r²SCAN run on monoclinic Sn2Ni2TiZr in Pm finished: electron DOS effective mass = 1.9 m_e, conduction band effective density of states Nc at 300 K = 6.4e+19 cm⁻³, splitting between the lowest and second-lowest conduction bands = 0.00 eV, hole effective mass = 1.1 m_e, mh* (DOS) = 3.7 m_e, hole effective density of states (Nv) at 300 K = 1.8e+20 cm⁻³